Simulation summary

Compound & System & Functional & Remark & VBM relative to wurtzite, aligned at the anions [eV] & Lowest unoccupied level relative to that of the wurtzite phase, aligned at the anions [eV] \\
\hline
zinc blende GaN with Mg on 25% of the cation sites and Ge on 25% of the cation sites & stress-free, one quasi-random Ga24Mg12Ge12N48 cell & HSE06 on r2SCAN+rVV10 geometries & not checked against measurements & -0.07 & -0.06 \\
sphalerite-type AlN with In and Gd occupying 8.33% and 8.33% of the cation sublattice, respectively & 0 GPa, Al₄₀In₄Gd₄N₄₈ quasirandom supercell, single configuration & HSE06 on r2SCAN+rVV10 geometries & not checked against measurements; 4f levels left out & -0.18 & -0.26 \\
planar-constrained hexagonal h-GaN with 8.33% of the cations replaced by Ca and 4.17% by Nb & 0 GPa, Ga₄₂Ca₄Nb₂N₄₈ quasirandom supercell, single configuration & HSE06 on r2SCAN+rVV10 geometries & not checked against measurements & 0.31 & -0.01 \\
layered hexagonal AlN (layers constrained to be planar) doped with 6.25% Mg on the cation sublattice and charge-compensated by 2.08% vacancies on the N sublattice & 0 GPa, Al₄₅Mg₃N₄₇ quasirandom supercell, single configuration & HSE06 on r2SCAN+rVV10 geometries & not checked against measurements & 0.94 & 0.45 \\
planar-constrained hexagonal h-GaN with 8.33% of the cations replaced by Be and 8.33% by Si & 0 GPa, Ga₄₀Be₄Si₄N₄₈ quasirandom supercell, single configuration & HSE06 on r2SCAN+rVV10 geometries & not checked against measurements & 0.38 & -0.07 \\
planar-constrained hexagonal h-AlN with 12.5% of the cations replaced by Ga and 12.5% by La & 0 GPa, Al₃₆Ga₆La₆N₄₈ quasirandom supercell, single configuration & HSE06 on r2SCAN+rVV10 geometries & not checked against measurements & 0.63 & -0.13 \\
zinc blende GaN with P on 4.17% of the anion sites & Ga₄₈P₂N₄₆ periodic cell, no epitaxial constraint, relaxed lattice & HSE06 on r2SCAN+rVV10 geometries & not checked against measurements & -0.14 & -0.28 \\
Mg-doped zincblende AlN (12.5% cation substitution) with charge-compensating vacancies on 4.17% of the N sites & 0 GPa, Al₄₂Mg₆N₄₆ quasirandom supercell, single configuration & HSE06 on r2SCAN+rVV10 geometries & not checked against measurements & 0.00 & 0.26 \\
planar-constrained hexagonal h-ZnO with 4.17% of the cations replaced by Na and 4.17% by In & 0 GPa, Zn₄₄Na₂In₂O₄₈ quasirandom supercell, single configuration & HSE06 on r2SCAN+rVV10 geometries & not checked against measurements & -0.02 & 0.06 \\
rock salt ZnO with Na on 25% of the cation sites and Al on 25% of the cation sites & stress-free, one quasi-random Zn24Na12Al12O48 cell & HSE06 on r2SCAN+rVV10 geometries & not checked against measurements & -0.89 & 0.72 \\
h-BN-like AlN with 16.7% Fe substitution on the cation sublattice, layers constrained to be planar & 0 GPa, Al₄₀Fe₈N₄₈ quasirandom supercell, single configuration & HSE06 on r2SCAN+rVV10 geometries & not checked against measurements; an electronic state is unsure & 1.26 & -0.60 \\
rs-ZnO with 25 cation% Na and 25 cation% In & 0 GPa, Zn₂₄Na₁₂In₁₂O₄₈ quasirandom supercell, single configuration & HSE06 on r2SCAN+rVV10 geometries & not checked against measurements & -0.52 & 0.55 \\
rs-Al₀.₆₇Sc₀.₃₃N with 2.08 cation% Ca and 2.08 cation% Si & 0 GPa, Al₃₀Sc₁₆SiCaN₄₈ quasirandom supercell, single configuration & HSE06 on r2SCAN+rVV10 geometries & not checked against measurements & 1.23 & -1.07 \\
zinc blende GaN with Li on 8.33% of the cation sites and Zr on 16.7% of the cation sites & stress-free, one quasi-random Ga36Zr8Li4N48 cell & HSE06 on r2SCAN+rVV10 geometries & not checked against measurements & 0.32 & -0.24 \\